First-principles data

| compound | space group | case | method | result |
|---|---|---|---|---|
| ZnAlPS | - | (112̄0) slab, around 13 Å in thickness, indices relative to the ordered structure's axes, outermost P exchanged for Sb | sX-LDA | E_vac − E_VBM 6.0 eV |
| MnFe₂Ni₂ | R3̄m, no. 166 | - | GGA-PBEsol | density of states N(E) averaged over approximately EF ± 0.4 eV 1.402 states/eV per atom; spin polarisation near the Fermi level 0.83 %; maximum local spin moment 2.327 μ_B |
| Rh₄Cu₅ | I4/mmm, no. 139 | - | DFT-LDA | density of states N(E) averaged over approximately EF ± 0.4 eV 1.054 states/eV per atom |
| TaWMo₁₄ | P4/mmm, no. 123 | - | r²SCAN+SOC | density of states N(E) averaged over approximately EF ± 0.4 eV 0.530 states/eV per atom |
| K5Li3O4 | P-43m | - | GGA-PBEsol | heat of formation -1.1 eV/atom |
| MgCuAs | P3m1, no. 156 | (112̄0) slab, film thickness 4.1 Å | HSE03 | E_vac − E_VBM 5.0 eV |
| SrAu₂SnS₄ | I222, no. 23 | (100) slab, film thickness 16.2 Å | GGA-PBEsol | EA 4.6 eV |
| LiNaPb2BrCl5 | P1 | - | GGA-PBEsol | average electron effective mass 1.03 m₀ |
| MgCd₅Se₂Te₄ | P3m1, no. 156 | As at the Te position (site 3 of 4), 1 in every 12 substituted | r2SCAN meta-GGA | substitution energy 1.9 eV |
| Pt₈Cu | I4/mmm, no. 139 | - | HSE06 hybrid DFT | density of states N(E) averaged over approximately EF ± 0.4 eV 0.783 states/eV per atom |
| In4Bi | C2/m | (001) surface, 11.0 Å film | DFT-LDA | density of states N(E) averaged over approximately EF ± 0.2 eV 0.548 states/eV per atom |
| FeCo₅ | P4/mmm, no. 123 | (110) slab, film thickness 6.9 Å | MEAM (force field) | surface energy σ 2.2 J m-2 |